Computed values

## trigonal Ba3Te2Se (space group P-3m1), electrons as charge carriers
r²SCAN + spin-orbit coupling results
thermopower at 600 K for a doping level of 1e+18 cm⁻³: -583 μV/K
thermopower at 600 K for a doping level of 1e+19 cm⁻³: -385 μV/K
thermopower at 600 K for a doping level of 1e+20 cm⁻³: -197 μV/K
thermopower at 600 K for a doping level of 1e+21 cm⁻³: -57 μV/K